DFT results

| Formula | Case | Theory | Shortest interfacial O–Ru bond, adsorbate O to surface Ru [Å] | r_max(O–C), adsorbate-internal bonds [Å] | C–H bond length in the adsorbate [Å] |
|---|---|---|---|---|---|
| HCOO adsorbed on ethylbenzene-precovered Ru(0001) (1.3 PhEt/nm²) | 1.59 nm² cell, PhEt: ethylbenzene | rev-vdW-DF2 | 2.14 | 1.27 | 1.11 |